Calculated properties

According to LAK on r²SCAN geometries, a Zn atom (bonded to 4 O at 1.91 to 2.20 Å) in Ga-Zn-O in the amorphous phase (Ga:Zn at. ratio 1:2) (defect-free, quenched sample 3) (remark: such values missed their lab check; a learned potential made the glass) has a quadrupole coupling C_Q of ⁶⁷Zn of 21.6 MHz.
According to r²SCAN, a Zn atom (bonded to 4 O; 3.91 Å from the defect) at interstitial H (charge -1; as H on metal; nearest metals Zn at 1.6 Å, Zn at 1.6 Å, Ga at 2.7 Å, Ga at 3.0 Å and Ga at 3.4 Å) in Ga-Zn-O in the amorphous phase (Ga:Zn at. ratio 1:1) (remark: such values missed their lab check; a learned potential made the glass; usually not the lowest form at this charge; includes a lasting rearrangement of the glass) has a quadrupole coupling C_Q of ⁶⁷Zn of 12.5 MHz and a field-gradient asymmetry η of 0.12.
According to LAK on r²SCAN geometries, a Zn atom (bonded to 4 O and 1 H; to 5 O without the defect; 2.11 Å from the defect) at an O vacancy with one H 2.5 Å away (charge -1; as H on metal; the missing O was bonded to 2 In, 1 Ga and 1 Zn; the metals nearest to the vacant site are In at 1.8 Å, In at 1.9 Å, Ga at 2.3 Å, Zn at 2.5 Å and Zn at 3.7 Å) in amorphous In-Ga-Zn oxide (In:Ga:Zn = 1:3:2) (remark: such values missed their lab check; a learned potential made the glass; metals trap two of the electrons, and in HSE06 such forms are almost never as stable as charge +1) has a quadrupole coupling C_Q of ⁶⁷Zn of 11.9 MHz.
According to LAK on r²SCAN geometries, a Zn atom (bonded to 4 O and 1 H; to 5 O without the defect; 1.97 Å from the defect) at an O vacancy holding one H (charge +1; as H on metal; the missing O was bonded to 1 In and 3 Zn; nearest metals Zn at 1.7 Å, In at 1.9 Å, Zn at 2.2 Å, Zn at 2.7 Å and In at 3.3 Å) in amorphous In-Zn oxide (In:Zn = 1:2) (remark: such values missed their lab check; a learned potential made the glass; the sign means little, as η is near 1) has a quadrupole coupling C_Q of ⁶⁷Zn of 13.1 MHz.
According to HSE06 on r²SCAN geometries, a Zn atom (bonded to 4 O; 2.97 Å from the defect) at an O vacancy with one H 2.2 Å away (charge -1; as H on metal; the missing O was bonded to 1 Ga and 2 Zn; the metals nearest to the vacant site are Zn at 1.6 Å, Ga at 1.7 Å, Zn at 1.7 Å, Zn at 2.7 Å and Zn at 3.3 Å) in a-InGaZnO4 (remark: such values missed their lab check; a learned potential made the glass; it may ionize in a larger cell; metals trap two of the electrons, and in HSE06 such forms are almost never as stable as charge +1) has a quadrupole coupling C_Q of ⁶⁷Zn of 22.6 MHz.
According to HSE06 on r²SCAN geometries, a Zn atom (bonded to 4 O; 2.91 Å from the defect) at an O vacancy holding one H (charge -1; as H on metal; the missing O was bonded to 2 In and 1 Ga; nearest metals In at 1.6 Å, Ga at 2.4 Å, In at 2.4 Å, Ga at 2.8 Å and Zn at 3.1 Å) in amorphous In-Ga-Zn-O (In:Ga:Zn = 2:3:1) (remark: such values missed their lab check; a learned potential made the glass; metals trap two of the electrons, and in HSE06 such forms are almost never as stable as charge +1) has a quadrupole coupling C_Q of ⁶⁷Zn of 11.5 MHz.
According to HSE06 on r²SCAN geometries, a Zn atom (bonded to 4 O; 3.39 Å from the defect) at an O vacancy (charge +2; the missing O was bonded to 1 In and 2 Zn; nearest metals Zn at 2.0 Å, Zn at 2.1 Å, In at 2.2 Å, Zn at 3.4 Å and Zn at 3.6 Å) in In-Zn-O in the amorphous phase (In:Zn at. ratio 1:1) (remark: such values missed their lab check; a learned potential made the glass) has a quadrupole coupling C_Q of ⁶⁷Zn of -29.0 MHz.
At the r²SCAN level, a Zn atom (bonded to 4 O; 3.41 Å from the defect) at interstitial H (charge +1; as a hydroxyl; nearest metals Zn at 2.3 Å, Zn at 2.4 Å, Zn at 2.5 Å, Zn at 2.8 Å and In at 3.3 Å) in In-Zn-O in the amorphous phase (In:Zn at. ratio 1:3) (remark: such values missed their lab check; a learned potential made the glass; includes a lasting rearrangement of the glass) shows a quadrupole coupling C_Q of ⁶⁷Zn of 20.1 MHz and a field-gradient asymmetry η of 0.74.
At the HSE06 on r²SCAN geometries level, a Zn atom (bonded to 4 O; 3.57 Å from the defect) at an O vacancy (charge 0; the missing O was bonded to 2 Ga and 1 Zn; nearest metals Ga at 1.4 Å, Ga at 1.5 Å, Zn at 2.1 Å, Zn at 3.1 Å and Ga at 3.1 Å) in Ga-Zn-O in the amorphous phase (Ga:Zn at. ratio 2:1) (remark: such values missed their lab check; a learned potential made the glass) shows a quadrupole coupling C_Q of ⁶⁷Zn of -23.5 MHz.
At the LAK on r²SCAN geometries level, a Zn atom (neighbours O at 1.92, 2.00 and 2.06 Å; H at 1.64 Å; nearest metal Zn at 2.98 Å; 1.64 Å from the defect) at an O vacancy holding one H (charge -1; as H on metal; the missing O was bonded to 2 In and 2 Zn; nearest metals In at 1.7 Å, In at 2.1 Å, Zn at 2.3 Å, Zn at 2.3 Å and In at 3.2 Å) in amorphous In-Ga-Zn oxide (In:Ga:Zn = 4:2:3) (remark: such values missed their lab check; a learned potential made the glass; metals trap two of the electrons, and in HSE06 such forms are almost never as stable as charge +1) shows a quadrupole coupling C_Q of ⁶⁷Zn of 14.4 MHz and a field-gradient asymmetry η of 0.02.
At the LAK on r²SCAN geometries level, a Zn atom (bonded to 4 O at 1.91 to 2.02 Å) in amorphous Ga-Zn oxide (Ga:Zn = 1:5) (defect-free, quenched sample 6) (remark: such values missed their lab check; a learned potential made the glass) shows a quadrupole coupling C_Q of ⁶⁷Zn of -13.5 MHz.
According to r²SCAN with semicore states, a Zn atom (bonded to 5 O at 1.97 to 2.18 Å) in amorphous In-Ga-Zn-O (In:Ga:Zn = 1:1:2) (defect-free, quenched sample 7) (remark: such values missed their lab check; a learned potential made the glass) has a quadrupole coupling C_Q of ⁶⁷Zn of 19.8 MHz.
According to LAK on r²SCAN geometries, a Zn atom (neighbours O at 1.92, 1.95 and 1.98 Å; H at 1.76 Å; nearest metal Zn at 2.73 Å; 1.76 Å from the defect) at an O vacancy holding one H (charge +1; as H on metal; the missing O was bonded to 4 Zn; nearest metals Zn at 1.9 Å, Zn at 2.0 Å, Zn at 2.0 Å, Zn at 2.6 Å and In at 3.0 Å) in In-Zn-O in the amorphous phase (In:Zn at. ratio 1:5) (remark: such values missed their lab check; a learned potential made the glass) has a quadrupole coupling C_Q of ⁶⁷Zn of 18.8 MHz and a field-gradient asymmetry η of 0.23.
According to LAK on r²SCAN geometries, a Zn atom (bonded to 4 O; 2.57 Å from the defect) at interstitial H (charge -1; as a hydroxyl; nearest metals Zn at 2.5 Å, Zn at 2.6 Å, In at 2.7 Å, In at 2.7 Å and In at 2.8 Å) in In-Zn-O in the amorphous phase (In:Zn at. ratio 5:1) (remark: such values missed their lab check; a learned potential made the glass; it may ionize in a larger cell; metals trap two of the electrons, and in HSE06 such forms are almost never as stable as charge +1) has a quadrupole coupling C_Q of ⁶⁷Zn of 19.4 MHz.
At the HSE06 on r²SCAN geometries level, a Zn atom (bonded to 4 O; 2.73 Å from the defect) at an O vacancy (charge +2; the missing O was bonded to 2 Ga and 1 Zn; nearest metals Ga at 1.4 Å, Zn at 2.2 Å, Ga at 2.5 Å, Zn at 2.7 Å and Zn at 2.8 Å) in amorphous In-Ga-Zn-O (In:Ga:Zn = 2:1:3) (remark: such values missed their lab check; a learned potential made the glass; includes a lasting rearrangement of the glass) shows a quadrupole coupling C_Q of ⁶⁷Zn of -16.1 MHz.
According to LAK on r²SCAN geometries, a Zn atom (bonded to 4 O; 2.60 Å from the defect) at interstitial H (charge -1; as a hydroxyl; nearest metals Ga at 2.5 Å, Zn at 2.6 Å, Zn at 2.6 Å, Zn at 2.9 Å and Ga at 2.9 Å) in amorphous In-Ga-Zn oxide (In:Ga:Zn = 1:1:4) (remark: such values missed their lab check; a learned potential made the glass; it may ionize in a larger cell; metals trap two of the electrons, and in HSE06 such forms are almost never as stable as charge +1) has a quadrupole coupling C_Q of ⁶⁷Zn of 27.2 MHz.
At the r²SCAN level, a Zn atom (bonded to 3 O and 1 H; to 4 O without the defect; 1.71 Å from the defect) at an O vacancy holding one H (charge -1; as H on metal; the missing O was bonded to 1 In, 1 Ga and 2 Zn; nearest metals Ga at 1.5 Å, Zn at 1.9 Å, In at 2.0 Å, Zn at 2.7 Å and Zn at 2.8 Å) in amorphous In-Ga-Zn oxide (In:Ga:Zn = 5:1:6) (remark: such values missed their lab check; a learned potential made the glass; it may ionize in a larger cell; metals trap two of the electrons, and in HSE06 such forms are almost never as stable as charge +1) shows a quadrupole coupling C_Q of ⁶⁷Zn of 40.1 MHz and a field-gradient asymmetry η of 0.34.
At the LAK on r²SCAN geometries level, a Zn atom (bonded to 5 O; to 4 O without the defect; 2.28 Å from the defect) at an O vacancy (charge +2; the missing O was bonded to 1 In and 3 Zn; nearest metals Zn at 2.2 Å, Zn at 2.2 Å, Zn at 2.3 Å, In at 2.4 Å and Zn at 3.0 Å) in amorphous In-Ga-Zn-O (In:Ga:Zn = 1:3:6) (remark: such values missed their lab check; a learned potential made the glass; includes a lasting rearrangement of the glass) shows a quadrupole coupling C_Q of ⁶⁷Zn of 13.7 MHz.
At the HSE06 on r²SCAN geometries level, a Zn atom (neighbours O at 1.91, 1.92 and 2.02 Å; H at 1.74 Å; nearest metal In at 3.12 Å; 1.74 Å from the defect) at an O vacancy with one H 3.8 Å away (charge -1; as H on metal; the missing O was bonded to 3 In and 1 Zn; the metals nearest to the vacant site are Zn at 1.8 Å, In at 1.8 Å, In at 2.2 Å, Zn at 2.9 Å and In at 3.2 Å) in In-Zn-O in the amorphous phase (In:Zn at. ratio 2:1) (remark: such values missed their lab check; a learned potential made the glass; it may ionize in a larger cell; metals trap two of the electrons, and in HSE06 such forms are almost never as stable as charge +1) shows a quadrupole coupling C_Q of ⁶⁷Zn of -20.3 MHz and a field-gradient asymmetry η of 0.68.
According to LAK on r²SCAN geometries, a Zn atom (bonded to 4 O; 3.81 Å from the defect) at interstitial H (charge -1; as H on metal; nearest metals Zn at 1.7 Å, Ga at 1.9 Å, Zn at 2.4 Å, Ga at 2.5 Å and In at 3.4 Å) in amorphous In-Ga-Zn oxide (In:Ga:Zn = 1:2:1) (remark: such values missed their lab check; a learned potential made the glass; usually not the lowest form at this charge) has a quadrupole coupling C_Q of ⁶⁷Zn of 35.0 MHz.
At the r²SCAN with semicore states level, a Zn atom (bonded to 5 O at 1.91 to 2.23 Å) in amorphous Ga-Zn oxide (Ga:Zn = 5:1) (defect-free, quenched sample 7) (remark: such values missed their lab check; a learned potential made the glass) shows a quadrupole coupling C_Q of ⁶⁷Zn of 37.6 MHz.
According to HSE06 on r²SCAN geometries, a Zn atom (bonded to 5 O; 3.22 Å from the defect) at interstitial H (charge -1; as a hydroxyl; nearest metals Ga at 2.2 Å, Zn at 2.3 Å, In at 2.4 Å, In at 3.0 Å and In at 3.0 Å) in amorphous In-Ga-Zn-O (In:Ga:Zn = 2:1:1) (remark: such values missed their lab check; a learned potential made the glass; it may ionize in a larger cell; metals trap two of the electrons, and in HSE06 such forms are almost never as stable as charge +1) has a quadrupole coupling C_Q of ⁶⁷Zn of 26.9 MHz.
According to LAK on r²SCAN geometries, a Zn atom (bonded to 4 O at 1.97 to 2.08 Å) in amorphous In-Ga-Zn-O (In:Ga:Zn = 4:1:1) (defect-free, quenched sample 5) (remark: such values missed their lab check; a learned potential made the glass) has a quadrupole coupling C_Q of ⁶⁷Zn of -13.8 MHz.